Calculated properties

Calculations on SnGeTe$_2$ in P4/mmm, tetragonal (under biaxial strain of +2% in the (001) plane) with DFT-r2SCAN yield a volume per atom of 30.7 Å^3/atom.